Calculated properties

We ran HSE06 on r²SCAN geometries on an O atom (neighbours Zn at 1.79 Å (which has 3 O), In at 2.09 Å (5 O), In at 2.26 Å (5 O); 3.45 Å from the defect) at an O vacancy (charge +1; the missing O was bonded to 2 In and 1 Zn; nearest metals In at 2.0 Å, In at 2.5 Å, Zn at 2.7 Å, Ga at 3.3 Å and In at 3.6 Å) in a-InGaZnO4 (low density, 4.75 g/cc) (remark: a learned potential made the glass; this form is never the stable one in HSE06) and found that its net s spin on the atom (in its PAW sphere) is 0.006 electrons and its net p spin on the atom (in its PAW sphere) is 0.085 electrons.